Calculated properties

1. InRh5Ti4 [No. 123]: r2SCAN unscreened Drude plasma frequency ħω_p 4.02 eV, lowest of the three principal unscreened plasma energies 3.67 eV, lowest plasmon energy 11.66 eV, solar absorptance at zero transmittance 44 %, light transmittance τv of a 10 nm layer 25 %, width of the hyperbolic region 0.00 eV
2. Ca4AuBi [P21/m]: r2SCAN unscreened Drude plasma frequency ħω_p 1.79 eV, lowest of the three principal unscreened plasma energies 1.41 eV, lowest plasmon energy 10.67 eV, localised surface plasmon Q factor (−ε1/ε2) for 633 nm light 0.06, solar absorptance at zero transmittance 50 %, light transmittance τv of a 10 nm layer 41 %